DFT-r2SCAN predicts that interstitial N in C (Fd-3m) (in its lowest form at each charge) has a (1+/0) defect level above the top of the valence band of 0.21 eV, a rate of change with pressure of E$_T$ − E$_V$ for the (+1/0) level of 0 meV/GPa and a pressure coefficient of the depth of the (+1/0) charge transition level below the conduction band edge of 5 meV/GPa.
r²SCAN+rVV10 + SOC predicts that 2V_Se (adjacent, same sublayer) in free-standing monolayer 1T-SnSe$_2$ (remark: a shallow level, mostly set by the cell's size; depends on the cell's size; such values missed their lab check) has a (2+/1+) defect level above the top of the valence band of 0.25 eV, a (2+/1+) defect level below the bottom of the conduction band of 0.83 eV and an absolute (+2/+1) transition level (vacuum level = 0) of -6.05 eV.
G0W0 from r²SCAN + r²SCAN relaxation energies predicts that substitutional Bi on the Si site in sinoite (Si$_2$ON$_2$) (remark: spin-orbit coupling matters here, and is left out; an unsure finite-size correction; the host's gap may be too narrow; not converged with the cell's size; not checked against measurements) has a (1-/4-) defect level above the top of the valence band of 6.33 eV.
r²SCAN with HSE06 band edges predicts that substitutional Ru on the Y site in rhombohedral YOF (R-3m, #166) (remark: less sure for a partly filled d or f shell; the host's gap may be too narrow) has a (3+/2+) defect level above the top of the valence band of 1.14 eV, a (3+/2+) defect level below the bottom of the conduction band of 5.50 eV, a (2+/1+) defect level above the top of the valence band of 2.03 eV, a (2+/1+) defect level below the bottom of the conduction band of 4.61 eV, a (1+/0) defect level above the top of the valence band of 2.95 eV and a (1+/0) defect level below the bottom of the conduction band of 3.69 eV.